Compound & Space group & Method & Result \\
\hline
Al$_{2}$(HPO$_{3}$)$_{3}$·4H$_{2}$O & P2$_{1}$ & r²SCAN shifted to the HSE06 gap & onset of direct absorption at 1 per μm 8.25 eV; calculated onset above band gap 0.44 eV; onset of direct absorption at 10 per μm 8.78 eV; direct absorption at 589 nm 0.00 per μm; efficiency of an ideal solar cell 0.5 μm thick by direct absorption 0.0 % \\
C$_{21}$H$_{15}$BrOS & P$\bar{1}$ & r²SCAN+rVV10 & formation energy -0.02 eV per atom \\
PbTe$_{2}$ & Pa$\bar{3}$ & r²SCAN+rVV10 & distance to the next valence band 0.00 eV \\
CsNiI$_{3}$ & P6$_{3}$/mmc & r²SCAN+U+rVV10 shifted to the HSE06 gap & refractive index at long wavelengths 2.09; electronic permittivity 4.35; refractive index at 589 nm 2.21; birefringence at long wavelengths 0.024; birefringence at 589 nm 0.026; onset of direct absorption at 1 per μm 2.85 eV \\